Simulation summary

1. rhombohedral Zr3TeS2 (R32): HSE06 calculated band-gap energy 0.00 eV
2. tetragonal NiFe2Mn (110) surface (P4/mmm), slab thickness = 3.4 Å: LDA calculated band-gap energy 0.00 eV
3. TiGeSi2C2Sn2 (P3m1): PBE calculated band-gap energy 0.00 eV
4. SiGe (R-3m), (0001) surface, 6.4 Å film, hydrogen-capped: HSE06@PBE calculated band-gap energy 2.11 eV; vs observed: Si0.5Ge0.5 (alloy, amorphous): optical gap 1.43 eV (film, hydrogenated a-Si,Ge:H, about 50 at.% Ge, magnetron sputtered, Tauc plot)
5. monoclinic ordered Hf0.25Zr0.25Ti0.5O2 (Cm): B3LYP calculated band-gap energy 4.54 eV
6. orthorhombic ordered CuIn0.5Al1.5 (110) surface (Fmm2), slab thickness = 6.6 Å: PW91 calculated band-gap energy 0.00 eV
7. MgAgAs-type NiLuSb: PBE calculated band-gap energy 0.24 eV
8. ordered Sn0.5Ge0.5STe0.25Se0.75, isolated sheet: PBEsol calculated band-gap energy 0.00 eV